DFT results

formula & space group & case & method & remark & result & observed \\
\hline
TaPt$_3$ & I4/mmm & - & HSEsol & - & electronic density of states near the Fermi level (within about 0.2 eV) 0.227 states/eV per atom & - \\
InB$_3$N$_2$As$_2$ & Pmm2 & - & rev-vdW-DF2 & - & atomic volume 15.2 A^3/atom & - \\
Sn3NbN & Pm-3m & - & r²SCAN & - & crystallographic density D$_x$ 7.978 g cm⁻³; average nearest-neighbor distance 2.482 Å; length of lattice vector a 4.585 Å; mean Sn-site bond distance (CN = 2) 2.292 Å & - \\
rock-salt HgSe & Fm-3m & - & vdW-DF3-opt1 & - & formation enthalpy -0.08 eV atom⁻¹ & HgSe (α, F-43m): formation enthalpy = -58 kJ/mol, or -0.301 eV/atom (298 K, average of high-temperature measurements, third law vapour pressure) \\
Ba5As2OSe & P4/mmm & on the lattice of Ba5Sb2OSe & LDA & - & calculated minimum direct band gap 0.612 eV & - \\
CsMnBiCl$_6$ & P312 & - & LDA & doubtful & electron effective mass 7.74 m_0 & - \\
Be$_3$PbS$_4$ & P$\bar{4}$3m & - & PET-OMat-S (machine-learned potential) & - & atomic volume 19.2 A^3/atom & - \\
Nb & Im$\bar{3}$m & biaxial ε$_∥$ = -1.6%, (110) plane & rev-vdW-DF2 & - & calculated band gap 0.00 eV & unstrained Nb (Im-3m): band gap = 0 eV (a metal, no gap) \\
BaZn$_2$O$_3$ & Immm & - & PBEsol & - & atomic volume 13.1 A^3/atom & - \\
CuSeF & C2/m & - & rVV10 & - & lowest zone-center optical phonon frequency (negative if imaginary) -72.57 cm^-1 & - \\
Cu2CdSnSe3Te & Ama2 & - & r²SCAN & - & atomic volume 26.0 A^3/atom & - \\
PbSi$_7$C$_3$Ge$_5$ & R3m & under 4 GPa & HSE12 & - & electronic density of states near the Fermi level (within about 0.4 eV) 0.037 states/eV per atom & - \\